Within HSE06, substitutional silver on the gallium site in monoclinic gallium oxide (charge +1, spin 1/2, on the Ga site with 6 O at a mean 2.00 Å, about C1 symmetry, nucleus: O with 2 Ga at 1.85 to 1.95 Å and 1 Ag at 2.15 Å, with the most spin) is found to have a net p-electron spin within the atom's projector augmented-wave sphere of 0.300 electrons.
an O vacancy with 2 N in place of 2 O beside it near the interface of monoclinic HfO2(001) on amorphous SiO2 (d = 0.7 Å from interface 1 into m-HfO<sub>2</sub>) was studied in TASK (remark: one site in one model; the defect moves or rebonds away from this site; includes a wider rearrangement of the stack; the same calculation in HSE06 missed its lab check), where its (-1/-2) charge transition level above the VBM of monoclinic HfO<sub>2</sub> equals 4.56 eV.
The reaction O-H* + Sn(iPr)(NMe2)3 → O-Sn(iPr)(NMe2)2* + HNMe2 (first ligand exchange) on hydroxylated rutile-SnO<sub>2</sub>(110) carrying 4.7 terminal OH nm⁻² and 4.7 bridging OH nm⁻² (surface cell area 1.29 nm²) was studied in HSE06-D3(BJ)//r2SCAN+rVV10 (remark: r2SCAN+rVV10 missed its lab check on barriers; a barrierless path may exist; a lower path may exist; sensitive to the slab's thickness), where its surface reaction barrier from the adsorbed reactant, E<sub>act</sub> equals 0.08 eV and its ΔE<sub>TS</sub> with reactants at infinite separation as reference equals -1.12 eV.
Within PBEsol ΔSCF on r2SCAN+rVV10 geometries, a surface W atom (bonded to 10 W, and to 2 C and Pt of the adsorbate; 0.1 Å above the adsorbate-free surface's top heavy atom) beside intact adsorbed Pt(MeCp)Me3 on clean (110) surface of tungsten (coverage 0.88 × 10¹⁴ cm⁻²) (remark: its lab check passed, but had no case like this; partly dissociated, with a bond stretched by over 18%; at best metastable, as a reacted form is lower) is found to have an E<sub>B</sub>(W 4f7/2) (E<sub>F</sub> = 0, calibrated to one experimental line) of 31.62 eV and a W 4f7/2 chemical shift referenced to the substrate's own W 4f7/2 line of 0.23 eV.
Within PBE0-D3(BJ)/SMD//B3LYP-D4, the oxidation of the In–P bond in the InP cluster model In(OH)<sub>2</sub>(H<sub>2</sub>O)-PH<sub>2</sub> by H<sub>2</sub>O<sub>2</sub> in aqueous solution (with 6 extra water molecules treated explicitly, 1 mol L⁻¹ etchant, oxidation via a multistep mechanism) (remark: this method missed its lab check; the metal has fewer neighbors than in many solids, so may react far more easily than its film; the metal may hold too few waters; ωB97M-V's barriers on metals are below measured ones) is found to have a free energy of activation ΔG<sub>act</sub> (25 °C, max. rise from reactants or any prior minimum) of 110.4 kJ/mol and a lg(k/s⁻¹) per bond from Eyring theory at 25 °C and c(etchant) = 1 mol/L of -6.5.
the reaction RhCl3* + Si* → RhCl2* + SiCl* on Rh(111) precovered with 9.9 Si per nm² (1.01 nm² cell) was studied in harmonic transition-state theory on rev-vdW-DF2 (remark: this method missed its lab check on clean surfaces' barriers; a bond is so stretched that an adsorbate may be little more than its pieces; it may split as it lands; may be too fast, as any rise to the separated fragments isn't counted), where its log10 k<sub>fwd</sub> (s⁻¹ per site, unit coverages) at 200 °C equals 6.6, its log10 k<sub>fwd</sub> (s⁻¹ per site, unit coverages) at 300 °C equals 7.6 and its log10 k<sub>fwd</sub> (s⁻¹ per site, unit coverages) at 400 °C equals 8.3.
Within PBEsol on HSE06 geometries, substitutional lanthanum on the zirconium site next to substitutional scandium on the zirconium site in monoclinic zirconia [P2<sub>1</sub>/c] (charge -1, spin 1/2, about C1 symmetry, nucleus: Zr with 7 O at 2.03 to 2.35 Å, 3.84 Å from the atom with the most spin) (remark: this charge is never the stable one; the isotropic part is numerically unsure by about 3 MHz; the isotropic part lacks core polarization) is found to have a ⁹¹Zr Fermi contact term A<sub>iso</sub> of -0.39 MHz.
a single Zr adatom on clean RuAl(110) was studied in RPBE (remark: the same calculation in r2SCAN+rVV10 missed its lab check on barriers), where its surface migration energy by the hopping mechanism, easiest direction equals 1.097 eV and its hopping diffusion barrier along the second easiest direction equals 1.125 eV.
The etch step *Ru + *F → RuF(g) (the Ru is an adatom, and takes F from the terrace) on Ru(10-10) with 1.1 F per nm² on its terrace (0.92 nm² cell) was studied in RPBE//r2SCAN+rVV10 (remark: not checked against measurements; its electronic state is in doubt; r2SCAN+rVV10's magnetism here may be an artefact; the open-shell product is less sure; the saddle may be that of another motion), where its overall barrier including desorption (largest rise from any state to a later one) equals 5.11 eV.
gaseous InF3(NHMe2) (name: (dimethylamine)trifluoroindium) was studied in binary-encounter-Bethe (BEB) theory on G0W0 levels//ωB97X-D3(BJ) (remark: not checked against measurements), where its Maxwellian EII rate coefficient at kT_e = 2 eV equals 9.6e-17 m³/s, its Maxwellian EII rate coefficient at kT_e = 3 eV equals 1.2e-15 m³/s, its Maxwellian EII rate coefficient at kT_e = 5 eV equals 1.2e-14 m³/s and its Maxwellian EII rate coefficient at kT_e = 10 eV equals 7.8e-14 m³/s.
Within HSE06, substitutional scandium on the aluminum site next to an interstitial hydrogen atom in wurtzite aluminum nitride [P6<sub>3</sub>mc] (charge 0, spin 1/2, about Cs symmetry, nucleus: N with 3 Al at 1.87 to 1.88 Å, 1 Sc at 2.11 Å and 1 H at 2.15 Å, 2.15 Å from the atom with the most spin) (remark: this charge is never the stable one) is found to have an a<sub>iso</sub>(¹⁴N) of 10.3 MHz, a ¹⁴N anisotropic hyperfine constant b (A∥ = a + 2b) of 3.73 MHz, a ¹⁴N nuclear quadrupole coupling constant of -0.76 MHz, a η of 0.18, a Voronoi atomic spin population ρ of 0.066 electrons and a local s-channel spin population (PAW-sphere projection) of 0.004 electrons.
SiH<sub>2</sub>Cl* on Co/Si-terminated CoSi(100) bearing 0.6 pre-adsorbed 1,4-diisopropyl-1,4-diazabutadiene (iPr-dad) molecules per nm² (1.56 nm² cell, iPr-dad: 1,4-diisopropyl-1,4-diazabutadiene) was studied in rev-vdW-DF2, where its d(Si_ads–Co_surf), shortest equals 2.25 Å, its shortest bond from adsorbate Si to surface Si equals 2.69 Å, its d(H_ads–Co_surf), shortest equals 1.56 Å, its d(Cl_ads–Co_surf), shortest equals 2.49 Å, its length of the longest Si-H bond within the adsorbed species equals 1.84 Å and its intra-adsorbate Si–Cl bond length equals 2.25 Å.
Within LAK ΔSCF on r2SCAN geometries, the nearest metal to an H on metal at an O vacancy holding one H (charge -1; with two electrons trapped on metals) in amorphous In-Ga-Zn-O (In:Ga:Zn = 2:1:3) (remark: not checked against measurements; a learned potential made the glass; without the cell's charged background, about 0.2 eV higher per unit of positive charge; most sites may ionize in a larger cell; some sites aren't minima in HSE06; some sites include a lasting rearrangement of the glass; most sites are probably less stable than at charge +1) is found to have a Ga 2p XPS binding-energy shift from the element's average in the defect-free film (mean over 4 Ga-occupied sites) of -0.05 eV, a minimum Ga 2p core-level shift (CLS) across 4 Ga sites, referenced to the mean Ga binding energy in the defect-free film of -0.24 eV, a Ga 2p BE shift vs. the defect-free film's Ga mean (highest of 4 sites occupied by Ga) of 0.13 eV, an In 3d XPS binding-energy shift from the element's average in the defect-free film (mean over 8 In-occupied sites) of -0.16 eV, a minimum In 3d core-level shift (CLS) across 8 In sites, referenced to the mean In binding energy in the defect-free film of -0.93 eV and an In 3d BE shift vs. the defect-free film's In mean (highest of 8 sites occupied by In) of 0.39 eV.
A Br atom (bonded to Ti, and to Al of the surface; Br-Ti 2.63 Å, Br-surface Al 2.41 Å) of intact adsorbed TiBr4 on bare α-Al2O3(0001) (coverage 0.73 per nm²) was studied in HSE06 ΔSCF on r2SCAN+rVV10 geometries (remark: its lab check passed, but had no case like this; partly dissociated, with a bond stretched by over 18%), where its Br 3d5/2 core-level binding energy (CLBE, from the surface's pre-adsorption vacuum level, aligned to one measured peak) equals 74.97 eV.
An N atom (in a molecule with no bond to the surface; bonded to C and W; one of 2 alike) of intact adsorbed W(NtBu)2(NMe2)2 on β-Si3N4(0001) with 6.0 NH2 and 6.0 NH per nm² (coverage 0.67 per nm²) was studied in r2SCAN on r2SCAN+rVV10 geometries, where its ground-state partial charge on N from Bader analysis equals -1.26 e, its final-state partial charge on N from Bader analysis, including the charge of the core hole equals -1.14 e, its increase in the adsorbate's Bader electron population with the core hole (an overestimate of the charge transfer) equals 0.05 and its max–min spread in initial-state N 1s chemical shifts among like atoms equals 0.08 eV.
a Pca2_1 Hf<sub>0.5</sub>Zr<sub>0.5</sub>O<sub>2</sub> (101) slab in vacuum (8 cation layers) (polar c axis, layer-by-layer Hf/Zr ordering, 2 adsorbed H<sub>2</sub>O per face per 37 Å² surface unit cell) was studied in r2SCAN+rVV10 (remark: not checked against measurements; the bare film is only metastable; it may have no barrier to the lower form; sensitive to the arrangement of H; only metastable), where its ionization energy shift with respect to the bare film (referenced to the bulk band edge, average of both faces) equals -0.74 eV.
the Ia-3 phase of In<sub>2</sub>O<sub>3</sub> with zirconium incorporated at 1.56% of its indium sites (4.8×10²⁰ dopants per cm³) (periodic neutral impurity centers of point group 2, first coordination shell of 6 O, pristine r2SCAN lattice vectors, non-SOC calculation) was studied in TASK on r2SCAN geometries (remark: the same calculation in HSE06 missed its lab check; another form is close in energy, and other methods may prefer it), where its band-filling shift of the absorption edge for as many electrons in the rigid bands of the dopant-free host equals 0.768 eV, its m*<sub>e</sub>,opt of the undoped host in the RBA at matched carrier density equals 0.345 mₑ and its unscreened plasmon energy of the undoped host at matched electron density in the rigid-band approximation (RBA) equals 1.38 eV.
Within r2SCAN+rVV10, a bilayer of HfSSe (S-Hf-Se from the bottom) on ZrS2 in AbC AbC stacking (sites lettered from the bottom, anions in capitals, strained to a common lattice) (remark: not checked against measurements) is found to have a vertical distance between the nearest atomic planes of adjacent layers of 3.018 Å, an out-of-plane potential difference (top minus bottom, in vacuum) of -20.2 mV, an interlayer shear mode frequency in the rigid-layer approximation of 17.7 1/cm, an out-of-plane rigid-layer mode frequency of 34.8 1/cm and an interlayer charge transfer (electrons moved from the lower to the upper layer) of -0.88 ×10¹² cm⁻².
a freestanding anatase-phase (I41/amd) TiO<sub>2</sub> nanosheet with (101) faces and 6 cation layers (dopants in the second cation layer: 2 Y for Ti and 1 O vacancy in a bare 2×1 cell of 39 Å²) was studied in r2SCAN on r2SCAN+rVV10 geometries (remark: not checked against measurements), where its solution energy (taking up bixbyite Y2O3 and giving off rutile TiO2) equals 0.827 eV per Y and its change in E<sub>vac</sub>(dopant side) − E<sub>vac</sub>(far side) due to doping equals -0.46 eV.
Within LAK on r2SCAN geometries, an O atom (bonded to 4 In; 3.35 Å from the defect) at interstitial H (charge -1; as H on metal; nearest metals Zn at 1.7 Å, In at 1.9 Å, In at 2.7 Å, In at 3.3 Å and Ga at 3.3 Å) in amorphous In-Ga-Zn-O (In:Ga:Zn = 5:1:3) (remark: such values missed their lab check; a learned potential made the glass; usually not the lowest form at this charge) is found to have a C_Q(¹⁷O) of 2.03 MHz.
Within RPBE, an ordered substitutional alloy with B occupying 1/8 of the Ga sites in gallium nitride (GaN) [P6<sub>3</sub>mc] (wurtzite phase, neutral Ga<sub>7</sub>BN<sub>8</sub> cell with P3m1 symmetry) is found to have an average cell edge a reduced to the host unit cell of 3.168 Å and an average c-axis length normalized to the host unit cell of 5.139 Å.
Within rev-vdW-DF2, H elimination from the amidinate complex Ir(Me-amd)(CO)<sub>2</sub>* to Ir(CH<sub>3</sub>NC(CH<sub>3</sub>)NCH<sub>2</sub>)(CO)<sub>2</sub>* + H* on the B-covered (23.6 per nm²) (111) face of iridium (1.61 nm² cell, Me-amd: N,N'-dimethylacetamidinate) (remark: this method missed its lab check on clean surfaces' barriers; the surface itself rearranges; the layer rearranges into a higher form than its reference, and a lower one may exist; the search may have missed a lower arrangement of the layer; the barrier may be too low, as DFT didn't follow the whole path; the clean surface's cell may differ in width) is found to have a ΔE<sub>TS</sub> relative to the clean surface (gas-phase reference for both) of 0.57 eV.
Within r2SCAN, a Zn atom (bonded to 4 O; 3.98 Å from the defect) at an O vacancy holding two H (charge 0; as two H on metals; the missing O was bonded to 1 In and 2 Ga; nearest metals Ga at 2.1 Å, In at 2.1 Å, Ga at 2.4 Å, Ga at 3.2 Å and In at 3.7 Å) in amorphous In-Ga-Zn-O (In:Ga:Zn = 3:2:1) (remark: such values missed their lab check; a learned potential made the glass) is found to have a ⁶⁷Zn quadrupolar coupling constant C_Q of 27.0 MHz and a quadrupole asymmetry parameter η of 0.71.
Vacancy-mediated molybdenum diffusion in rhodium silicide (RhSi) [Pnma] (at a Rh lattice site with a paired Rh vacancy, cell axes ordered b < a < c) was studied in r2SCAN (remark: not checked against measurements; an upper bound; activation energies built on it missed their lab check), where its migration energy along [010] equals 2.85 eV, its upper estimate of the hopping barrier for two-dimensional migration within the (001) plane equals 3.02 eV, its upper bound on the 3D migration barrier equals 3.72 eV and its highest saddle-point energy for solute jumps, relative to the most stable solute–vacancy pair equals 2.65 eV.